Calculations on Na<sub>3</sub>MnCr<sub>2</sub>Se<sub>6</sub> in C2/m with r²SCAN yield a μ_0M_s of 0.46 T and an electron spin polarisation at ε<sub>F</sub> of 100 %. With r²SCAN, we obtain for Sc<sub>4</sub>V<sub>2</sub>Sn<sub>3</sub>C<sub>3</sub> in C2/c a μ_0M_s of 0.061 T and an electron spin polarisation at ε<sub>F</sub> of 12 %. Calculations on Eu<sub>2</sub>RuH<sub>6</sub> in Fm-3m with r²SCAN yield a μ_0M_s of 1.57 T. Calculations on Rb<sub>3</sub>Ce<sub>2</sub>PuS<sub>6</sub> in C2/m with r²SCAN+rVV10 yield a μ_0M_s of 0.23 T. With r²SCAN, we obtain for CeAc<sub>2</sub>CuS<sub>5</sub> in Cmc2<sub>1</sub> a μ_0M_s of 0.052 T and an electron spin polarisation at ε<sub>F</sub> of 84 %. Calculations on VMo<sub>3</sub>Cr<sub>4</sub> in Pmmm with r²SCAN yield a μ_0M_s of 0.11 T and an electron spin polarisation at ε<sub>F</sub> of -26 %. With r²SCAN, we obtain for YB in P4/mmm a μ_0M_s of 0.062 T and an electron spin polarisation at ε<sub>F</sub> of -2 %. Calculations on Ag<sub>3</sub>TcI<sub>2</sub>Cl<sub>6</sub> in C2/m with r²SCAN+rVV10 yield a μ_0M_s of 0.077 T and an electron spin polarisation at ε<sub>F</sub> of 88 %. With r²SCAN, we obtain for CuInCr<sub>4</sub>S<sub>8</sub> in R3m a μ_0M_s of 0.54 T and an electron spin polarisation at ε<sub>F</sub> of 100 %. Calculations on CaCo<sub>4</sub>Zn<sub>8</sub> in I4/mmm with r²SCAN yield a μ_0M_s of 0.35 T and an electron spin polarisation at ε<sub>F</sub> of 17 %. With r²SCAN, we obtain for Ba<sub>2</sub>CaF<sub>8</sub> in C2/m a μ_0M_s of 0.13 T and an electron spin polarisation at ε<sub>F</sub> of -100 %. With r²SCAN, we obtain for Rh<sub>4</sub>PdPt<sub>2</sub> in R-3m a μ_0M_s of 0.12 T and an electron spin polarisation at ε<sub>F</sub> of -9 %. With r²SCAN+rVV10, we obtain for Cs<sub>2</sub>AcNpSe<sub>4</sub> in P2/m a μ_0M_s of 0.16 T. Calculations on Sc<sub>12</sub>Os<sub>3</sub>Br<sub>16</sub> in P-1 with r²SCAN+rVV10 yield a μ_0M_s of 0.054 T. With r²SCAN, we obtain for NaCuZr2F11 in P-1 a μ_0M_s of 0.056 T. With r²SCAN, we obtain for Tl₂EuP₄O₁₂ in I-4 a μ_0M_s of 0.28 T. With r²SCAN, we obtain for Ra<sub>6</sub>EuCl<sub>2</sub>F<sub>12</sub> in P-6 a μ_0M_s of 0.19 T. Calculations on Tl<sub>2</sub>BiW<sub>3</sub>O<sub>12</sub> in R-3m with r²SCAN yield a μ_0M_s of 0.032 T and an electron spin polarisation at ε<sub>F</sub> of -33 %. Calculations on FeSn4 in I4/mmm with r²SCAN yield a μ_0M_s of 0.17 T and an electron spin polarisation at ε<sub>F</sub> of 10 %. Calculations on Li<sub>4</sub>CrU<sub>3</sub>S<sub>8</sub> in C2/m with r²SCAN yield a μ_0M_s of 0.43 T and an electron spin polarisation at ε<sub>F</sub> of 100 %. Calculations on Fe<sub>2</sub>Ni<sub>5</sub>Pd<sub>2</sub> in C2/m with r²SCAN yield a μ_0M_s of 1.13 T and an electron spin polarisation at ε<sub>F</sub> of -61 %. With r²SCAN, we obtain for Fe<sub>5</sub>GaAl<sub>2</sub> in I4/mmm a μ_0M_s of 1.40 T and an electron spin polarisation at ε<sub>F</sub> of -44 %. With r²SCAN, we obtain for K<sub>3</sub>CaF<sub>6</sub> in P2<sub>1</sub>/c a μ_0M_s of 0.063 T and an electron spin polarisation at ε<sub>F</sub> of -100 %. Calculations on Sc<sub>12</sub>In<sub>3</sub>Sn in P4/mmm with r²SCAN yield a μ_0M_s of 0.27 T and an electron spin polarisation at ε<sub>F</sub> of 70 %. With r²SCAN+U+rVV10, we obtain for CoOCl2 in Immm a μ_0M_s of 0.61 T and an electron spin polarisation at ε<sub>F</sub> of -30 %. Calculations on Pa<sub>6</sub>CCl<sub>15</sub> in I4mm with r²SCAN+rVV10 yield a μ_0M_s of 0.059 T. With r²SCAN+rVV10, we obtain for K<sub>8</sub>AlSb<sub>4</sub> in Fd-3m a μ_0M_s of 0.022 T and an electron spin polarisation at ε<sub>F</sub> of -93 %. With r²SCAN+U, we obtain for Sr<sub>5</sub>Fe<sub>5</sub>O<sub>14</sub> in Pmmm a μ_0M_s of 0.14 T and an electron spin polarisation at ε<sub>F</sub> of 28 %. Calculations on U<sub>2</sub>Np<sub>3</sub>O<sub>10</sub> in P-1 with r²SCAN+U yield a μ_0M_s of 0.75 T. Calculations on Ag<sub>2</sub>Mn<sub>3</sub>O<sub>8</sub> in C2/m with r²SCAN+U yield a μ_0M_s of 0.56 T and an electron spin polarisation at ε<sub>F</sub> of 100 %. With r²SCAN, we obtain for Sr<sub>3</sub>CaCu in Pm-3m a μ_0M_s of 0.012 T and an electron spin polarisation at ε<sub>F</sub> of -3 %. Calculations on Ti2V(PO4)3 in R-3c with r²SCAN+U yield a μ_0M_s of 0.11 T.